According to rev-vdW-DF2, the reaction NH2NH* → NH2* + NH* on Ru(10-11) has a transition-state N–N bond length for the bond being broken of 1.94 Å, a magnitude of the TS imaginary frequency with the slab atoms held fixed of 460 1/cm, a net atomic Bader charges summed over the adsorbate in the transition state of -0.54 e and an E<sub>ZPE</sub>(TS) − E<sub>ZPE</sub>(IS) of -0.12 eV.
According to rev-vdW-DF2, the reaction NHNH* → 2 NH* on Mo/N-terminated β-Mo2N(001) has a transition-state N–N bond length for the bond being broken of 2.10 Å, a magnitude of the TS imaginary frequency with the slab atoms held fixed of 421 1/cm, a net atomic Bader charges summed over the adsorbate in the transition state of -1.31 e and an E<sub>ZPE</sub>(TS) − E<sub>ZPE</sub>(IS) of -0.14 eV.
At the rev-vdW-DF2 level, the reaction NH2NH* → NH2* + NH* on Ir(111) shows a transition-state N–N bond length for the bond being broken of 2.04 Å, a magnitude of the TS imaginary frequency with the slab atoms held fixed of 344 1/cm, a net atomic Bader charges summed over the adsorbate in the transition state of -0.43 e and an E<sub>ZPE</sub>(TS) − E<sub>ZPE</sub>(IS) of -0.14 eV.
According to rev-vdW-DF2, the surface dissociation step N<sub>2</sub>(ad) → 2 N(ad) on rhodium(211) has a transition-state N–N bond length for the bond being broken of 1.84 Å, a magnitude of the TS imaginary frequency with the slab atoms held fixed of 445 1/cm, a net atomic Bader charges summed over the adsorbate in the transition state of -1.07 e and an E<sub>ZPE</sub>(TS) − E<sub>ZPE</sub>(IS) of -0.05 eV.
According to rev-vdW-DF2, the N<sub>2</sub>(a) → 2 N(a) step on a TaSi<sub>2</sub>(10-12) slab with Si termination has a transition-state N–N bond length for the bond being broken of 1.74 Å, a magnitude of the TS imaginary frequency with the slab atoms held fixed of 413 1/cm, a net atomic Bader charges summed over the adsorbate in the transition state of -2.52 e and an E<sub>ZPE</sub>(TS) − E<sub>ZPE</sub>(IS) of -0.06 eV.
At the rev-vdW-DF2 level, NHNH* → 2 NH* on Mo(321) shows a transition-state N–N bond length for the bond being broken of 1.77 Å, a magnitude of the TS imaginary frequency with the slab atoms held fixed of 537 1/cm, a net atomic Bader charges summed over the adsorbate in the transition state of -1.20 e and an E<sub>ZPE</sub>(TS) − E<sub>ZPE</sub>(IS) of -0.07 eV.
According to rev-vdW-DF2, the reaction N2* → 2 N* on Si/Ti-terminated C54-TiSi2(131) (axes a < b < c) has a transition-state N–N bond length for the bond being broken of 1.80 Å, a magnitude of the TS imaginary frequency with the slab atoms held fixed of 571 1/cm, a net atomic Bader charges summed over the adsorbate in the transition state of -2.74 e and an E<sub>ZPE</sub>(TS) − E<sub>ZPE</sub>(IS) of -0.07 eV.
At the rev-vdW-DF2 level, the NH<sub>2</sub>NH* fragmentation step giving NH<sub>2</sub>* + NH* on a TiN(100) slab with an N/Ti mixed termination shows a transition-state N–N bond length for the bond being broken of 1.97 Å, a magnitude of the TS imaginary frequency with the slab atoms held fixed of 543 1/cm, a net atomic Bader charges summed over the adsorbate in the transition state of -0.83 e and an E<sub>ZPE</sub>(TS) − E<sub>ZPE</sub>(IS) of -0.12 eV.